In the lab, CaO (Fm-3m) shows a cohesive energy of 258 kcal/mol (298 K).
Q: What does AFQMC on cohesion (with the RPA's size correction) give for lime (CaO)?
A: The cohesive energy from auxiliary-field quantum Monte Carlo is 5.522 eV atom⁻¹ and the ratio of the correlation contribution to the total cohesive energy is 33 %.

Q: What does r²SCAN+U give for copper iron oxide (Cu5FeO8) in F-43m?
A: The max. atomic moment is 3.72 μB, the net magnetization is 0.25 T and the energy gain of the FM state over the most stable alternative spin configuration is -86 meV per magnetic atom.